Task: estimate the HSE result for N substituting for S (site 4 of 4) in CsCrP2S7 (space group C2) (1 in 28).
Answer: calculated largest spacing between adjacent energy levels near the Fermi level 1.915 eV, calculated energy of the lowest unoccupied state relative to the highest occupied state 1.915 eV, total spin magnetic moment of the cell 11 Bohr magnetons and largest local spin magnetic moment μ_spin 3.012 Bohr magnetons

Q: What does vdW-DF-cx give for monoclinic Mg3HfIn4 (space group C2/m)?
A: The mean density of states in a window of roughly ±0.4 eV centred on E_F is 0.466 states/eV per atom.

Task: estimate the LAK result for Ti-site Bi (Bi_Ti) in Ni3Sn-type Ti3In (1/18 substitution) (remark: doubtful: it includes the strain energy of another functional's geometry).
Answer: energy of substitution 1.2 eV

Q: What does DFT-LDA give for S-site As (As_S) in tetragonal SnS2 (tin disulfide) (space group I41/amd) (1/16 substitution) (remark: doubtful)?
A: The total spin magnetic moment of the cell is 0.333 Bohr magnetons and the largest local spin magnetic moment μ_spin is 0.062 Bohr magnetons.

Task: estimate the r²SCAN+rVV10 result for neutral As on the In site (As_In) (site 3 of 6) in rhombohedral In6AlAs6Sb (space group R3m) (42-atom simulation cell).
Answer: total spin magnetic moment of the cell 0.000 Bohr magnetons and largest local spin magnetic moment μ_spin 0.000 Bohr magnetons

Q: What does rVV10 give for monoclinic PdNb2S2Se4 (space group C2/m)?
A: The mean density of states in a window of roughly ±0.4 eV centred on E_F is 0.222 states/eV per atom.

Q: What does HSE give for a neutral Ti vacancy (V_Ti) (site 1 of 2) in triclinic Hf3ZrTi2N6 (space group P1) (36-atom simulation cell)?
A: The mean density of states in a window of roughly ±0.4 eV centred on E_F is 0.229 states/eV per atom.

Q: What does PBEsol+DMFT give for cubic Mn2As (dimanganese arsenide) (space group F-43m)?
A: The maximum long-time d-shell magnetic moment in the paramagnetic phase is 1.375 Bohr magnetons, the max. instantaneous d moment is 2.443 Bohr magnetons and the quasiparticle mass renormalization is 2.753.

Q: What does r²SCAN give for Sr2ZnAsSb (space group Cmc21)?
A: The electron effective mass m* is 0.56 m0.

Measurements on SrS (Fm-3m) find a band gap of 4.1 eV (298 K).
Task: estimate the MS0 result for rock-salt strontium sulfide.
Answer: calculated largest spacing between adjacent energy levels near the Fermi level 3.165 eV and calculated energy of the lowest unoccupied state relative to the highest occupied state 3.165 eV

Q: What does HSE give for the (010) surface of URuB4 (space group Cmmm) (4.7 Å film) (remark: doubtful: it includes the strain energy of another functional's geometry)?
A: The surface energy per unit area is 3.1 J/m^2.

Task: estimate the r²SCAN result for tetragonal ZrNiGe(001) surface (space group P4/nmm) (12.8 Å thick film).
Answer: mean density of states in a window of roughly ±0.2 eV centred on E_F 0.401 states/eV per atom

Q: What does HSE give for neutral Ag on the Au site (Ag_Au) (site 3 of 4) in tetragonal Au9AgIn2 (space group P4/mmm) (24-atom simulation cell)?
A: The mean density of states in a window of roughly ±0.4 eV centred on E_F is 0.257 states/eV per atom.

Task: estimate the GGA-PBEsol result for monoclinic PtZn4Ag4 (space group Cm).
Answer: cell volume per atom 15 A^3/atom

Q: What does DFT-LDA give for monoclinic ordered InGaTe1.5S1.5 (space group Cm)?
A: The E_form is -0.4 eV/atom.

Task: estimate the r²SCAN result for P-site Sb (Sb_P) (6-fold site) in rhombohedral SrHfP2 (space group R3m) (1/14 substitution).
Answer: energy of substitution 1.5 eV

Task: estimate the HISS+SOC result for tetragonal TaRh2Zn(100) surface (space group I4/mmm) (8.1 Å thick film).
Answer: E_vac − E_F 4.5 eV

Q: What does AM05 give for Rh3In (space group P63/mmc)?
A: The mean density of states in a window of roughly ±0.4 eV centred on E_F is 1.052 states/eV per atom.

Q: What does GAM give for orthorhombic VFe2Pb3 (space group Cmmm) (remark: doubtful: it includes the strain energy of another functional's geometry)?
A: The E_form is 0.6 eV/atom.

Q: What does HSE06+D3 give for monoclinic Hf2SnSSe5 (space group Cm)?
A: The mean interlayer d-spacing is 6.371 angstrom.

Q: What does MS-B86bl give for Sc2CuS (space group Cmcm)?
A: The mean density of states in a window of roughly ±0.2 eV centred on E_F is 0.502 states/eV per atom.

Task: estimate the PET-MAD-S 1.6 (machine-learned potential) result for a neutral C interstitial in Mg2YSnN (space group P4/mmm) (30-atom cell, from the pure elements).
Answer: defect formation enthalpy ΔH_f 2.5 eV

Task: estimate the GAM result for NaLiPb2S3 (space group Cm).
Answer: electron effective mass m* 0.45 m0

Task: estimate the r²SCAN result for monoclinic ordered CdS0.4Se0.4Te0.2 (space group Cm).
Answer: cell volume per atom 29 A^3/atom

Q: What does WC give for Nb substituting for Co in delafossite PdCoO2 (space group R-3m) (14.3% Nb) (remark: doubtful: the average over energy may be far from the value at the Fermi level itself, and can even change the other way)?
A: The mean density of states in a window of roughly ±0.4 eV centred on E_F is 0.425 states/eV per atom.

Task: estimate the r²SCAN result for the (010) surface of FeCr2Se4 (space group C2/m) (7.2 Å film).
Answer: average nearest-neighbour interatomic distance 2.442 angstrom, slab thickness d between the centres of the outermost atoms 5.985 angstrom and minimum atomic pair distance r_min 2.398 angstrom

Task: estimate the r²SCAN result for hexagonal Mn4AuC2As (space group P-6m2).
Answer: E_form -0.1 eV/atom

Task: estimate the GGA-PBEsol result for tetragonal Y2CoZn (space group P4/mmm).
Answer: mean density of states in a window of roughly ±0.2 eV centred on E_F 0.694 states/eV per atom, ⟨v_F⟩ 4.215 10⁵ m/s, DOS spin polarization near E_F 1.55 %, Hill-averaged shear modulus G_H 36.90 GPa, isotropic Young's modulus in the Voigt–Reuss–Hill (VRH) scheme 95.43 GPa and elastic stiffness c11 137.5 GPa

Task: estimate the r²SCAN result for hexagonal Ba3SnN(11-20) surface (space group P63/mmc) (15.1 Å thick film).
Answer: average nearest-neighbour interatomic distance 2.859 angstrom, slab thickness d between the centres of the outermost atoms 14.86 angstrom and minimum atomic pair distance r_min 2.533 angstrom

Task: estimate the HSE result for rhombohedral CsNaTlBi (space group R3m).
Answer: calculated largest spacing between adjacent energy levels near the Fermi level 0.839 eV and calculated energy of the lowest unoccupied state relative to the highest occupied state 0.839 eV

Task: estimate the vdW-DF2 result for Ti2AlC MAX phase (space group P63/mmc).
Answer: mean density of states in a window of roughly ±0.4 eV centred on E_F 0.411 states/eV per atom

Q: What does r²SCAN give for As-site Si (Si_As) (next to 6 Ti) in hexagonal TiNbCAs (space group P-6m2) (1/8 substitution)?
A: The a is 3.256 angstrom, the lattice constant c is 11.99 angstrom, the average bond length at the dopant site (6 nearest neighbors) is 2.631 angstrom and the relative change in mean atomic volume is -0.122 %.